Calculations on an In atom (with a share of the trapped electrons; neighbours O at 2.16, 2.20, 2.25 and 2.30 Å; nearest metal Zn at 2.64 Å; 5.22 Å from the defect) at interstitial H (charge -1; as a hydroxyl; nearest metals Ga at 2.5 Å, Ga at 2.6 Å, Zn at 2.6 Å, Ga at 2.8 Å and Zn at 2.9 Å) in InGaZnO4 quenched into the amorphous state at 270 K ps⁻¹ with HSE06 on r2SCAN geometries (remark: such values missed their lab check, which had only other elements; a learned potential made the glass; it may ionize in a larger cell; metals trap two of the electrons, and in HSE06 such forms are almost never as stable as charge +1) yield a ¹¹⁵In NMR quadrupolar coupling parameter C_Q of 183 MHz and an EFG asymmetry parameter η of 0.56.